First-principles data

Within DFT-r2SCAN, the Σ41 (540)[001] symmetric tilt grain boundary in diamond-cubic Si (remark: not checked against measurements; may depend on the cell's size) is found to have a grain boundary energy per unit area of 0.626 J/m2 and a GB excess volume per unit area of -0.02 Å.

An O atom (bonded to C and Si) of intact adsorbed Si(nPr)(OMe)3 on dehydrated a-SiO2 (strained, exposed Si sites, 1.4 free OH nm⁻²) (surface coverage 0.69 nm⁻²) was studied in PBEsol ΔSCF on r2SCAN+rVV10 geometries (remark: its lab check passed, but had no case like this; one small patch, and a learned potential made the glass; the surface is metastable, as it has a lower form), where its EB(O 1s) (adsorbate-free surface E_vac = 0, calibrated to one experimental line) equals 538.49 eV and its O 1s BE shift from the substrate signal equals 0.32 eV.